First-principles data

formula & space group & functional & E_form [eV/atom] \\
\hline
Nb4Pt3Rh & Pmmm & hybrid DFT (HSE06) & -0.74 \\
NaBiSTe & R3m & hybrid DFT (HSE06) & -0.67 \\